Calculated properties

Within r2SCAN on r2SCAN+rVV10 geometries, a slab model of the orthorhombic Pca21 Hf0.5Zr0.5O2 (001) surface (free-standing, 6 cation layers) (polar axis c, Hf and Zr in alternate planes, 1×2 cell, with 2 × (OH⁻ added on the positive face and H⁺ added on the negative face), doped with 1 Y for Hf and 1 interstitial H per 53 Å² cell, dopants in the outermost cation layer at the polarization's positive face) (remark: the same calculation in r2SCAN+rVV10 missed its lab check; includes a lasting rearrangement of the host) is found to have an E_seg(Y) relative to the slab's central layers (negative means segregation is preferred) of -1.166 eV per Y.